When LiHP2O6 [C2/c] is calculated with DFT-r2SCAN, the field gradient Vzz (Li) is -0.163 ×10²¹ V/m², the field gradient's asymmetry (Li) is 0.08, the quadrupole coupling size (Li) is 0.157 MHz, the highest NQR line (Li) is 0.079 MHz, the field gradient Vzz (H) is 0.61 ×10²¹ V/m² and the field gradient's asymmetry (H) is 0.18. We ran r²SCAN+rVV10 on trigonal CuLaI [P-3m1] and found that its interband ε2 (3 eV) is 3.9 and its interband ε2 (5 eV) is 4.3. We ran r²SCAN+rVV10 on orthorhombic TaBr₂F₂ [Immm] and found that its volume is 21.2 Å³ per atom. We ran DFT-r2SCAN on La2AuSn [P21/m] and found that its mean Bader charge (La) is 1.44 e, its mean Bader charge (Au) is -1.50 e and its mean Bader charge (Sn) is -1.38 e. When monoclinic Bi₂SnY₆Te₃ [C2/m] is calculated with r²SCAN+rVV10, the mean Bader basin volume (Y) is 17.3 Å³, the mean Bader basin volume (Sn) is 42.6 Å³, the mean Bader basin volume (Bi) is 43.4 Å³ and the mean Bader basin volume (Te) is 42.2 Å³. When tetragonal In₂AgSe₄ [P-42m] is calculated with r²SCAN+rVV10, the states at the Fermi level is 0.61 per eV per atom. When YMgCuIn [F-43m] is calculated with DFT-r2SCAN, the electrons per atom (filled shells, Y 4d) is 2.5, the band centre from the Fermi level (filled shells, Y 4d) is -2.23 eV, the electrons per atom (filled shells, Cu 3d) is 9.8, the band centre from the Fermi level (filled shells, Cu 3d) is -2.91 eV, the electrons per atom (filled shells, In 5s) is 1.3 and the band centre from the Fermi level (filled shells, In 5s) is -6.13 eV. When monoclinic NaGeSbO₅ [C2/c] is calculated with DFT-r2SCAN, the elastic constant (C44) is 35.9 GPa, the elastic constant (C55) is 92.4 GPa, the elastic constant (C66) is 49.6 GPa, the elastic constant (C15) is 32.2 GPa, the elastic constant (C25) is 16.3 GPa and the elastic constant (C35) is -19.8 GPa. We ran DFT-HSE06 on monoclinic Ba₂Tl₂S₃ [C2/m] and found that its calculated least direct gap is 2.13 eV, its calculated band gap with spin-orbit coupling is 1.79 eV and its calculated least direct gap with spin-orbit coupling is 1.97 eV. When orthorhombic CuAgLiBr₄ [Imma] is calculated with r²SCAN+U+rVV10, the net moment is 0.00 μB per atom. When hexagonal TaHf₂B₆ [P6/mmm] is calculated with DFT-r2SCAN, the energy of formation is -0.95 eV per atom. When tetragonal Au₂SrBa₄O₈ [I4/mmm] is calculated with r²SCAN shifted to the HSE06 gap, the refractive index at 589 nm (across c) is 2.25 and the refractive index at 589 nm (along c) is 2.00. When orthorhombic C₂H₈Hg₃NSb₃Se₈ [Aem2] is calculated with r²SCAN+rVV10 shifted to the HSE06 gap, the refractive index at long wavelengths is 2.62, the electronic permittivity is 6.87, the refractive index at 589 nm is 2.95, the birefringence at long wavelengths is 0.080, the birefringence at 589 nm is 0.119 and the onset of direct absorption at 1 per μm is 2.49 eV. When tetragonal ZnPt₂TiSr [I-4m2] is calculated with DFT-r2SCAN, the states at Fermi level with spin-orbit coupling is 0.80 per eV per atom. We ran r²SCAN+rVV10 on cubic AgYbFr₂Cl₆ [Fm-3m] and found that its mean Bader charge (Fr) is 0.89 e, its mean Bader charge (Ag) is 0.70 e, its mean Bader charge (Yb) is 2.00 e and its mean Bader charge (Cl) is -0.75 e. When tetragonal ZnCuZr₂ [P4/mmm] is calculated with DFT-r2SCAN, the unscreened plasma energy of free electrons is 3.85 eV, the lowest plasmon is 14.64 eV, the plasmonic quality −ε1/ε2 at 633 nm is 0.09, the sunlight absorbed by an opaque piece is 43 %, the daylight through a 10 nm film is 25 % and the width of hyperbolic range is 0.00 eV.